Calculated properties

A surface Hf atom (bonded to 4 F and 4 O; 2.3 Å below the adsorbate-free surface's top heavy atom) beside intact adsorbed N2H4 on fluorinated m-HfO₂(1̄11) slab with 18.3 F atoms per nm² of surface (coverage = 0.76/nm2) was studied in PBEsol ΔSCF on r2SCAN+rVV10 geometries (remark: its lab check passed, but had no case like this; the surface is metastable, as it has a lower form; its calibration, in a metal, may not carry over; a bond of the surface opens; less sure for a transition metal in a compound), where its Hf 4f7/2 core ionization energy (relative to the vacuum level of the surface with no adsorbate, calibrated using one experimental peak) equals 24.19 eV.